First-principles data

GGA-PBE gives CuAu-type InGaP2 (+2% biaxial strain in the (001) plane) a calculated band gap of 0.9 eV. Experimentally, InGaP2 (phase not stated) has a band gap of 1.83 eV (p-type layer in tandem cell).
GGA-PBEsol gives MgO (magnesia) (space group Fm-3m, no. 225) (-1.6% uniaxial strain along [001]) a harmonic mean of the directional hole effective masses of 0.842 m₀, an energy relative to the unstrained structure of 2.172 meV atom⁻¹ and a σ_uniaxial (tensile > 0) of -4.534 GPa.
r²SCAN+rVV10 gives Na8SO3 (space group Pm-3m, no. 221) a V/N of 16 A^3/atom.
r²SCAN+rVV10 predicts that hcp yttrium (space group P63/mmc, no. 194) has a density of states within about 0.2 eV of the Fermi energy of 1.854 states/eV per atom and a mean magnitude of the group velocity on the Fermi surface of 2.865 10⁵ m/s.